Computed values

Within spin-polarised G0W0 from r2SCAN, NiPdO3 in R-3 (start: r²SCAN) is found to have a margin from the conduction edge up to the lowest empty d level by G0W0 from r2SCAN of 0.00 eV.